Simulation summary

Si–O hydrolysis by H2O(l) in borosilicate glass modeled as the Si(OH)3–OB(OH)2 cluster, in neat water with 3 additional explicit waters, associative route | ωB97M-V/SMD//B3LYP-D4 (remark: this method missed its lab check) | ΔGRC relative to isolated reactants (T = 25 °C): 11.5 kJ mol⁻¹ | Gibbs free energy of the first intermediate (adduct) relative to the separated reactants at 25 °C: 47.4 kJ mol⁻¹ | G_rel of the 2nd TS (2 H transfers, T = 25 °C, zero at isolated reactants): 77.9 kJ mol⁻¹ | relative Gibbs energy of the adduct INT2 (25 °C, separated reactants as zero): 77.3 kJ mol⁻¹ | Gibbs free energy of the product complex relative to the separated reactants at 25 °C: 12.2 kJ mol⁻¹
SiF3-NHSiH3 + H2O reaction in aqueous solution (Si–N cleavage, silicon nitride cluster model), in neat water with 3 additional explicit waters, associative route | PBE0-D3(BJ)/SMD//B3LYP-D4 (remark: this method missed its lab check) | ΔGRC relative to isolated reactants (T = 25 °C): 16.9 kJ mol⁻¹ | first transition-state free energy referenced to the reactants at infinite separation (silicon–oxygen bond formation, 25 °C): 29.3 kJ mol⁻¹ | Gibbs free energy of the first intermediate (adduct) relative to the separated reactants at 25 °C: 4.3 kJ mol⁻¹ | relative Gibbs energy of the adduct INT2 (25 °C, separated reactants as zero): 9.9 kJ mol⁻¹ | G(TS3, H transfer) − G(isolated reactants) at 25 °C: 8.2 kJ mol⁻¹ | Int3 adduct free energy vs. free reactants (25 °C): -16.9 kJ mol⁻¹
aqueous cleavage of the Si-O bond of Si(OH)2-O in the ring Si(OH)2O(Si(OH)2O)2 (a cluster model of strained SiO2) by HF with H3O⁺, 3 additional explicit water molecules, 1 M preassociated etchant, associative pathway | ωB97M-V/C-PCM//B3LYP-D4 (remark: this method missed its lab check) | ΔGRC relative to isolated reactants (T = 25 °C): 13.8 kJ mol⁻¹ | Gibbs free energy difference ΔG at 25 °C of transition state 1 (Si-F formation accompanied by H transfer) with respect to the sum of the isolated reactants: 50.8 kJ mol⁻¹ | Gibbs free energy of the first intermediate (adduct) relative to the separated reactants at 25 °C: 33.4 kJ mol⁻¹ | relative Gibbs energy of the adduct INT2 (25 °C, separated reactants as zero): 35.7 kJ mol⁻¹ | G_rel of the 3rd TS (Si-O bond-breaking step, T = 25 °C, zero at isolated reactants): 34.3 kJ mol⁻¹ | Gibbs free energy of the product complex relative to the separated reactants at 25 °C: -2.9 kJ mol⁻¹
aqueous cleavage of the Sb-O bond of Sb(OH)2-OSb(OH)2 (a cluster model of the native oxide of a III-V compound of Sb) by acid hydrolysis with H3O⁺, 3 additional explicit water molecules, 1 M etchant, associative mechanism | LC-ωPBE-D3(BJ)/SMD//B3LYP-D4 (remark: this method missed its lab check; probably too high, as the hydronium must stay beside the bond) | ΔGRC relative to isolated reactants (T = 25 °C): 18.4 kJ mol⁻¹ | Gibbs free energy of the first intermediate (adduct) relative to the separated reactants at 25 °C: 13.9 kJ mol⁻¹ | free energy of the hydrogen-transfer transition state TS2 with respect to the isolated reactants at 25 °C: 24.3 kJ mol⁻¹ | relative Gibbs energy of the adduct INT2 (25 °C, separated reactants as zero): 24.4 kJ mol⁻¹ | G(TS3, H transfer) − G(isolated reactants) at 25 °C: 20.2 kJ mol⁻¹ | Int3 adduct free energy vs. free reactants (25 °C): 16.8 kJ mol⁻¹